{"compound": "Cu(110) with one Cu atom 1.2 Å below the surface replaced by B", "system": "B shifts off the site during geometry optimization", "method": "BEEF-vdW on rescaled rev-vdW-DF2 geometries", "remark": "the same calculation in rev-vdW-DF2 missed its lab check on pure metals; a whole plane shifted sideways, so it may depend on the slab's size; reference state: a whole plane shifted sideways, so it may depend on the slab's size", "segregation energy E_seg with respect to the same type of site at a depth of 3.7 Å (negative if this site is favoured) [eV]": -0.36}
{"compound": "Si", "space_group": "Fd-3m", "system": "interstitial Cu at the coherent twin boundary on (111), charge +1", "method": "HSE06 on r2SCAN geometries (VASP)", "remark": "not checked against measurements", "defect–fault interaction energy at the energetically preferred fault site, negative if attractive [eV]": -0.023}